an adlayer of NiCp on Ni(111), 1.32 nm² cell | optB88-vdW//rev-vdW-DF2 (remark: not checked against measurements; lies above a mixture of thinner and denser layers in rev-vdW-DF2) | mean formation energy per adsorbate (2.3 per nm², against Ni(s), CH4(g) and H2(g)) 5.19 eV
SiH3-covered Si-terminated TaSi2(10-12), surface cell area 1.53 nm² | optB88-vdW//rev-vdW-DF2 (remark: not checked against measurements; at best metastable in rev-vdW-DF2) | mean formation energy per adsorbate (6.5 per nm², against SiH4(g) and H2(g)) -0.58 eV
CH2CHCH2 overlayer on CoSi2(110) with both Co and Si exposed, surface cell area 1.21 nm² | RPBE//rev-vdW-DF2 (remark: not checked against measurements; lies above a mixture of thinner and denser layers in rev-vdW-DF2) | mean formation energy per adsorbate (4.1 per nm², against CH4(g) and H2(g)) 3.76 eV | mean formation energy per adsorbate (5.8 per nm², against CH4(g) and H2(g)) 4.09 eV
N(ads) layer on the Mo/Si-terminated (110) facet of tetragonal MoSi2, surface cell area 1.25 nm² | r²SCAN+rVV10//rev-vdW-DF2 (remark: not checked against measurements; the surface itself rearranges; at best metastable in rev-vdW-DF2; lies above a mixture of thinner and denser layers in rev-vdW-DF2; may be far too high, as forms that rebuild the surface were set aside) | mean formation energy per adsorbate (11.2 per nm², against N2(g)) -0.56 eV
adlayer of Me-amd on Ru/Si-terminated CsCl-type RuSi(110), 0.97 nm² cell, Me-amd: N,N'-dimethylacetamidinate | r²SCAN+rVV10//rev-vdW-DF2 (remark: not checked against measurements) | mean formation energy per adsorbate (1.0 per nm², against CH4(g), NH3(g) and H2(g)) 3.63 eV | mean formation energy per adsorbate (2.1 per nm², against CH4(g), NH3(g) and H2(g)) 3.65 eV | mean formation energy per adsorbate (3.1 per nm², against CH4(g), NH3(g) and H2(g)) 3.81 eV | mean formation energy per adsorbate (4.1 per nm², against CH4(g), NH3(g) and H2(g)) 4.37 eV
CH3C(ads) on δ-Ni2Si(100), Ni termination, axes chosen so that b < a < c, surface cell area 1.05 nm² | r²SCAN+rVV10//rev-vdW-DF2 (remark: not checked against measurements; the surface itself rearranges) | mean formation energy per adsorbate (7.6 per nm², against CH4(g) and H2(g)) 2.54 eV | mean formation energy per adsorbate (10.5 per nm², against CH4(g) and H2(g)) 2.93 eV
overlayer of SiF on Si-terminated HfSi(210) (b < c < a setting), surface cell area 1.07 nm² | RPBE//rev-vdW-DF2 (remark: not checked against measurements; at best metastable in rev-vdW-DF2) | mean formation energy per adsorbate (0.9 per nm², against HF(g), SiH4(g) and H2(g)) -0.67 eV
CHC adlayer on the Mo/N-terminated β-Mo2N(001) surface, surface cell area 1.08 nm² | optB88-vdW//rev-vdW-DF2 (remark: not checked against measurements; the surface itself rearranges; a forced packing, past saturation) | mean formation energy per adsorbate (13.0 per nm², against CH4(g) and H2(g)) 3.76 eV
atomic Cl adlayer on Al-terminated Al3Ta(110), surface cell area 1.4 nm² | rev-vdW-DF2 (remark: not checked against measurements) | mean formation energy per adsorbate (0.7 per nm², against Cl2(g)) -2.48 eV | mean formation energy per adsorbate (2.9 per nm², against Cl2(g)) -2.40 eV | mean formation energy per adsorbate (4.3 per nm², against Cl2(g)) -2.35 eV
OH/IrSi(011), Si-terminated (axes b < a < c), surface cell area 1.57 nm² | r²SCAN+rVV10//rev-vdW-DF2 (remark: not checked against measurements; the surface itself rearranges; at best metastable in rev-vdW-DF2) | mean formation energy per adsorbate (12.7 per nm², against H2O(g) and H2(g)) -0.70 eV
overlayer of Cl atoms on the mixed Ni/Si termination of NiSi(010) (axes chosen so that b < a < c), surface cell area 1.16 nm² | rev-vdW-DF2 (remark: not checked against measurements) | mean formation energy per adsorbate (0.9 per nm², against Cl2(g)) -2.20 eV | mean formation energy per adsorbate (3.5 per nm², against Cl2(g)) -2.19 eV | mean formation energy per adsorbate (5.2 per nm², against Cl2(g)) -2.13 eV | mean formation energy per adsorbate (6.9 per nm², against Cl2(g)) -2.00 eV | mean formation energy per adsorbate (8.7 per nm², against Cl2(g)) -1.87 eV | mean formation energy per adsorbate (10.4 per nm², against Cl2(g)) -1.70 eV
CHC-covered Ru(10-15), surface cell area 1.35 nm² | optB88-vdW//rev-vdW-DF2 (remark: at best metastable in rev-vdW-DF2; a forced packing, past saturation) | mean formation energy per adsorbate (11.8 per nm², against CH4(g) and H2(g)) 2.77 eV
adsorbed layer of Cl atoms on Hf/N-terminated HfN(100), surface cell area 1.03 nm² | rev-vdW-DF2 (remark: not checked against measurements; the program warned about an electronic state) | mean formation energy per adsorbate (8.8 per nm², against Cl2(g)) -2.92 eV | mean formation energy per adsorbate (9.7 per nm², against Cl2(g)) -2.75 eV | mean formation energy per adsorbate (10.7 per nm², against Cl2(g)) -2.50 eV
atomic I adlayer on Si-terminated NiSi2(111), surface cell area 1.15 nm² | optB88-vdW//rev-vdW-DF2 (remark: not checked against measurements) | mean formation energy per adsorbate (0.9 per nm², against I2(g)) -1.43 eV | mean formation energy per adsorbate (1.7 per nm², against I2(g)) -1.45 eV | mean formation energy per adsorbate (2.6 per nm², against I2(g)) -1.44 eV | mean formation energy per adsorbate (3.5 per nm², against I2(g)) -1.38 eV | mean formation energy per adsorbate (4.3 per nm², against I2(g)) -1.33 eV | mean formation energy per adsorbate (5.2 per nm², against I2(g)) -1.28 eV
CH3C adlayer/C49-TiSi2(021) (Si-terminated, a < c < b), surface cell area 1.36 nm² | rev-vdW-DF2 (remark: not checked against measurements) | mean formation energy per adsorbate (0.7 per nm², against CH4(g) and H2(g)) 1.42 eV | mean formation energy per adsorbate (3.7 per nm², against CH4(g) and H2(g)) 1.39 eV | mean formation energy per adsorbate (5.2 per nm², against CH4(g) and H2(g)) 1.63 eV | mean formation energy per adsorbate (7.4 per nm², against CH4(g) and H2(g)) 1.89 eV | mean formation energy per adsorbate (8.1 per nm², against CH4(g) and H2(g)) 2.11 eV
an adlayer of atomic H on Si/Ti-terminated Ti5Si3(0001), 1.44 nm² cell | r²SCAN+rVV10//rev-vdW-DF2 (remark: not checked against measurements; run without spin, with rev-vdW-DF2's change with spin added; the program warned about an electronic state) | mean formation energy per adsorbate (0.7 per nm², against H2(g)) -1.46 eV | mean formation energy per adsorbate (20.8 per nm², against H2(g)) -0.34 eV
CHC overlayer on Al3Sc(111) with both Al and Sc exposed, surface cell area 1.16 nm² | optB88-vdW//rev-vdW-DF2 (remark: not checked against measurements) | mean formation energy per adsorbate (0.9 per nm², against CH4(g) and H2(g)) 2.86 eV
SiF-covered Ir(111), surface cell area 1.03 nm² | RPBE//rev-vdW-DF2 (remark: the surface itself rearranges; at best metastable in rev-vdW-DF2; lies above a mixture of thinner and denser layers in rev-vdW-DF2) | mean formation energy per adsorbate (14.5 per nm², against HF(g), SiH4(g) and H2(g)) -1.20 eV
SiH3/PtSi(011), Si-terminated (axes b < a < c), surface cell area 1.58 nm² | rev-vdW-DF2 (remark: not checked against measurements; the surface itself rearranges; a forced packing, past saturation) | mean formation energy per adsorbate (10.8 per nm², against SiH4(g) and H2(g)) 0.17 eV
Si adatom layer on Si-terminated NbSi2(10-12), surface cell area 1.53 nm² | optB88-vdW//rev-vdW-DF2 (remark: not checked against measurements; the surface itself rearranges) | mean formation energy per adsorbate (2.0 per nm², against SiH4(g) and H2(g)) -0.31 eV | mean formation energy per adsorbate (3.9 per nm², against SiH4(g) and H2(g)) -0.27 eV | mean formation energy per adsorbate (5.9 per nm², against SiH4(g) and H2(g)) -0.26 eV
F adatom layer on the (111) face of platinum, surface cell area 1.29 nm² | r²SCAN+rVV10//rev-vdW-DF2 (remark: at best metastable in rev-vdW-DF2; may be far too high, as forms that rebuild the surface were set aside) | mean formation energy per adsorbate (19.4 per nm², against F2(g)) -1.37 eV
an adlayer of acac on Al-terminated θ-CuAl2(001), 1.46 nm² cell, acac: acetylacetonate | RPBE//rev-vdW-DF2 (remark: not checked against measurements; the surface itself rearranges) | mean formation energy per adsorbate (1.4 per nm², against CH4(g), H2O(g) and H2(g)) 4.65 eV | mean formation energy per adsorbate (2.7 per nm², against CH4(g), H2O(g) and H2(g)) 4.87 eV | mean formation energy per adsorbate (3.4 per nm², against CH4(g), H2O(g) and H2(g)) 5.42 eV | mean formation energy per adsorbate (4.1 per nm², against CH4(g), H2O(g) and H2(g)) 5.93 eV
(111) face of rhodium bearing a layer of surface-bound Me-amd, 1.57 nm² cell, Me-amd: N,N'-dimethylacetamidinate | rev-vdW-DF2 (remark: not checked against measurements) | mean formation energy per adsorbate (0.6 per nm², against CH4(g), NH3(g) and H2(g)) 2.91 eV | mean formation energy per adsorbate (1.3 per nm², against CH4(g), NH3(g) and H2(g)) 2.96 eV | mean formation energy per adsorbate (1.9 per nm², against CH4(g), NH3(g) and H2(g)) 3.00 eV | mean formation energy per adsorbate (2.5 per nm², against CH4(g), NH3(g) and H2(g)) 3.02 eV | mean formation energy per adsorbate (3.2 per nm², against CH4(g), NH3(g) and H2(g)) 3.17 eV | mean formation energy per adsorbate (3.8 per nm², against CH4(g), NH3(g) and H2(g)) 3.42 eV
an adlayer of NH2 on Al-terminated Al3Ti(110), 1.4 nm² cell | RPBE//rev-vdW-DF2 (remark: not checked against measurements; the surface itself rearranges; at best metastable in rev-vdW-DF2; may be far too high, as forms that rebuild the surface were set aside) | mean formation energy per adsorbate (14.3 per nm², against NH3(g) and H2(g)) 0.06 eV